formula & symmetry & system & theory & remark & principal ²⁹Si hyperfine value (smallest in size) [MHz] & principal ²⁹Si hyperfine value (middle in size) [MHz] & principal ²⁹Si hyperfine value (largest in size) [MHz] \\
\hline
4H-SiC & P6$_3$mc & P$_\text{C}$-V$_\text{C}$ complex, 4H polytype, charge +2, spin 1/2, on the quasi-cubic site of C and the quasi-cubic site of C, about C1 symmetry, nucleus: Si with 3 C at 1.84 to 1.88 Å, 3.23 Å from the atom with the most spin & hybrid DFT (HSE06) & the isotropic part lacks core polarization & -70.6 & -72.6 & -133 \\
alpha-quartz SiO$_2$ & - & point defect Sc$_\text{Si}$, charge 0, spin 1/2, about C1 symmetry, nucleus: Si with 4 O at 1.59 to 1.63 Å, 4.18 Å from the atom with the most spin & hybrid DFT (HSE06) & HSE06, which gave the structure, may spread the hole too far; the isotropic part lacks core polarization & 3.01 & 4.09 & 4.22 \\
β-Si$_3$N$_4$ & P6$_3$/m & point defect C$_\text{Si}$, charge -3, spin 1/2, about C1 symmetry, nucleus: Si with 4 N at 1.72 to 1.74 Å, 2.51 Å from the atom with the most spin & hybrid DFT (HSE06) & this charge is never the stable one; the isotropic part lacks core polarization & -8.90 & -10.2 & -12.5 \\
diamond cubic Si & Fd$\bar{3}$m & Sb$_\text{Si}$-V$_\text{Si}$ complex, charge -2, spin 1/2, about D3d symmetry, nucleus: Si with 4 Si at 2.36 to 2.39 Å, 2.39 Å from the atom with the most spin, mean of 6 alike & hybrid DFT (HSE06) & probably depends on the cell's size; sensitive to the k-mesh; rough, as it's sensitive to the k-mesh; the isotropic part lacks core polarization & -10.3 & -10.7 & -18.5 \\
α-Al2O3 & R-3c & Si on Al's site next to interstitial H, charge +1, spin 1/2, about C1 symmetry, nucleus: Si with 6 O at 1.76 to 1.88 Å, part of the defect, 3.61 Å from the atom with the most spin & hybrid DFT (HSE06) & this charge is never the stable one; the isotropic part lacks core polarization & -7.95 & -8.13 & -10.2 \\
Si2N2O & Cmc21 & B on Si's site next to a vacancy of N, charge -1, spin 1/2, about C1 symmetry, nucleus: Si with 1 O at 1.68 Å, 2 N at 1.81 to 1.83 Å and 1 Si at 2.48 Å, 2.92 Å from the atom with the most spin & hybrid DFT (HSE06) & this charge is never the stable one; the isotropic part lacks core polarization & -131 & -138 & -197 \\